Calculated properties

## orthorhombic Hf1 Mg1 Pt4 Si2 [Amm2]
r2SCAN results
imaginary part of the interband dielectric function at 0.5 eV: 20
imaginary part of the interband dielectric function at 0.75 eV: 17
imaginary part of the interband dielectric function at 1 eV: 20
imaginary part of the interband dielectric function at 1.25 eV: 19
imaginary part of the interband dielectric function at 1.5 eV: 16
imaginary part of the interband dielectric function at 2 eV: 19

## quadruple perovskite Cu3Mn4ThO12
r2SCAN+U results
imaginary part of the interband dielectric function at 0.5 eV: 5.6
imaginary part of the interband dielectric function at 0.75 eV: 4.3
imaginary part of the interband dielectric function at 1 eV: 4.7
imaginary part of the interband dielectric function at 1.25 eV: 2.8
imaginary part of the interband dielectric function at 1.5 eV: 3.0
imaginary part of the interband dielectric function at 2 eV: 2.8

## La6GeSb2S3 [C2/m]
r2SCAN+rVV10 results
imaginary part of the interband dielectric function at 3 eV: 7.8
imaginary part of the interband dielectric function at 5 eV: 7.1

## tetragonal Ag1 Ge2 Zr2 [P4/mbm]
r2SCAN results
imaginary part of the interband dielectric function at 0.5 eV: 42
imaginary part of the interband dielectric function at 0.75 eV: 31
imaginary part of the interband dielectric function at 1 eV: 25
imaginary part of the interband dielectric function at 1.25 eV: 21
imaginary part of the interband dielectric function at 1.5 eV: 18
imaginary part of the interband dielectric function at 2 eV: 18

## Rh2SnGe [Pmmn]
r2SCAN results
imaginary part of the interband dielectric function at 0.5 eV: 11
imaginary part of the interband dielectric function at 0.75 eV: 11
imaginary part of the interband dielectric function at 1 eV: 22
imaginary part of the interband dielectric function at 1.25 eV: 28
imaginary part of the interband dielectric function at 1.5 eV: 22
imaginary part of the interband dielectric function at 2 eV: 16

## tetragonal Fe2 Mn1 [I4/mmm]
r2SCAN results
imaginary part of the interband dielectric function at 0.5 eV: 83
imaginary part of the interband dielectric function at 0.75 eV: 69
imaginary part of the interband dielectric function at 1 eV: 51
imaginary part of the interband dielectric function at 1.25 eV: 45
imaginary part of the interband dielectric function at 1.5 eV: 42
imaginary part of the interband dielectric function at 2 eV: 32

## rhombohedral S2 Sb1 Ti1 [R-3m]
r2SCAN results
imaginary part of the interband dielectric function at 0.5 eV: 23
imaginary part of the interband dielectric function at 0.75 eV: 22
imaginary part of the interband dielectric function at 1 eV: 32
imaginary part of the interband dielectric function at 1.25 eV: 18
imaginary part of the interband dielectric function at 1.5 eV: 14
imaginary part of the interband dielectric function at 2 eV: 10

## orthorhombic Ta1 V5 W6 [Immm]
r2SCAN results
imaginary part of the interband dielectric function at 0.5 eV: 38
imaginary part of the interband dielectric function at 0.75 eV: 26
imaginary part of the interband dielectric function at 1 eV: 25
imaginary part of the interband dielectric function at 1.25 eV: 23
imaginary part of the interband dielectric function at 1.5 eV: 24
imaginary part of the interband dielectric function at 2 eV: 24

## CaNi2GeSi [I4mm]
r2SCAN results
imaginary part of the interband dielectric function at 0.5 eV: 55
imaginary part of the interband dielectric function at 0.75 eV: 33
imaginary part of the interband dielectric function at 1 eV: 20
imaginary part of the interband dielectric function at 1.25 eV: 13
imaginary part of the interband dielectric function at 1.5 eV: 10
imaginary part of the interband dielectric function at 2 eV: 8.1

## cubic Fe4 Ta1 V1 [F-43m]
r2SCAN results
imaginary part of the interband dielectric function at 3 eV: 17
imaginary part of the interband dielectric function at 5 eV: 9.8

## rhombohedral Ir2 La1 Rh1 [R-3m]
r2SCAN results
imaginary part of the interband dielectric function at 0.5 eV: 86
imaginary part of the interband dielectric function at 0.75 eV: 48
imaginary part of the interband dielectric function at 1 eV: 45
imaginary part of the interband dielectric function at 1.25 eV: 48
imaginary part of the interband dielectric function at 1.5 eV: 50
imaginary part of the interband dielectric function at 2 eV: 35

## hexagonal Cu1 Mg15 [P-6m2]
r2SCAN results
imaginary part of the interband dielectric function at 0.5 eV: 29
imaginary part of the interband dielectric function at 0.75 eV: 66
imaginary part of the interband dielectric function at 1 eV: 141
imaginary part of the interband dielectric function at 1.25 eV: 63
imaginary part of the interband dielectric function at 1.5 eV: 29
imaginary part of the interband dielectric function at 2 eV: 9.0

## hexagonal B1 Si3 Ta5 [P6_3/mcm]
r2SCAN results
imaginary part of the interband dielectric function at 0.5 eV: 68
imaginary part of the interband dielectric function at 0.75 eV: 58
imaginary part of the interband dielectric function at 1 eV: 49
imaginary part of the interband dielectric function at 1.25 eV: 36
imaginary part of the interband dielectric function at 1.5 eV: 30
imaginary part of the interband dielectric function at 2 eV: 23

## monoclinic Bi1 Ga2 In8 [C2/m]
r2SCAN results
imaginary part of the interband dielectric function at 0.5 eV: 239
imaginary part of the interband dielectric function at 0.75 eV: 140
imaginary part of the interband dielectric function at 1 eV: 80
imaginary part of the interband dielectric function at 1.25 eV: 54
imaginary part of the interband dielectric function at 1.5 eV: 38
imaginary part of the interband dielectric function at 2 eV: 21

## hexagonal Cu2 Hf1 Zn1 [P6_3/mmc]
r2SCAN results
imaginary part of the interband dielectric function at 0.5 eV: 50
imaginary part of the interband dielectric function at 0.75 eV: 32
imaginary part of the interband dielectric function at 1 eV: 24
imaginary part of the interband dielectric function at 1.25 eV: 18
imaginary part of the interband dielectric function at 1.5 eV: 16
imaginary part of the interband dielectric function at 2 eV: 13

## Ag2SeS [Cm]
r2SCAN results
imaginary part of the interband dielectric function at 3 eV: 1.9
imaginary part of the interband dielectric function at 5 eV: 5.1

## monoclinic B2 Ni5 [C2/c]
r2SCAN results
imaginary part of the interband dielectric function at 3 eV: 11
imaginary part of the interband dielectric function at 5 eV: 8.1

## rhombohedral In4 O8 Sc1 Sr1 [R3m]
r2SCAN results
imaginary part of the interband dielectric function at 0.5 eV: 0.00
imaginary part of the interband dielectric function at 0.75 eV: 0.00
imaginary part of the interband dielectric function at 1 eV: 0.00
imaginary part of the interband dielectric function at 1.25 eV: 3.0
imaginary part of the interband dielectric function at 1.5 eV: 3.4
imaginary part of the interband dielectric function at 2 eV: 0.53

## tetragonal Cr1 Si2 Ti2 [P4/mbm]
r2SCAN results
imaginary part of the interband dielectric function at 3 eV: 15
imaginary part of the interband dielectric function at 5 eV: 8.6

## rhombohedral perovskite LaMnO3
r2SCAN+U results
imaginary part of the interband dielectric function at 0.5 eV: 3.0
imaginary part of the interband dielectric function at 0.75 eV: 3.2
imaginary part of the interband dielectric function at 1 eV: 4.0
imaginary part of the interband dielectric function at 1.25 eV: 4.6
imaginary part of the interband dielectric function at 1.5 eV: 4.3
imaginary part of the interband dielectric function at 2 eV: 1.4

## orthorhombic La3 Tl5 [Cmcm]
r2SCAN results
imaginary part of the interband dielectric function at 0.5 eV: 63
imaginary part of the interband dielectric function at 0.75 eV: 43
imaginary part of the interband dielectric function at 1 eV: 38
imaginary part of the interband dielectric function at 1.25 eV: 33
imaginary part of the interband dielectric function at 1.5 eV: 29
imaginary part of the interband dielectric function at 2 eV: 19

## tetragonal Ba1 Ge2 In6 [P4/mmm]
r2SCAN results
imaginary part of the interband dielectric function at 0.5 eV: 96
imaginary part of the interband dielectric function at 0.75 eV: 73
imaginary part of the interband dielectric function at 1 eV: 77
imaginary part of the interband dielectric function at 1.25 eV: 56
imaginary part of the interband dielectric function at 1.5 eV: 41
imaginary part of the interband dielectric function at 2 eV: 24

## monoclinic Mo5 V4 [C2/m]
r2SCAN results
imaginary part of the interband dielectric function at 3 eV: 22
imaginary part of the interband dielectric function at 5 eV: 16

## hexagonal B2 Ir3 Y1 [P6/mmm]
r2SCAN results
imaginary part of the interband dielectric function at 0.5 eV: 55
imaginary part of the interband dielectric function at 0.75 eV: 39
imaginary part of the interband dielectric function at 1 eV: 24
imaginary part of the interband dielectric function at 1.25 eV: 21
imaginary part of the interband dielectric function at 1.5 eV: 19
imaginary part of the interband dielectric function at 2 eV: 19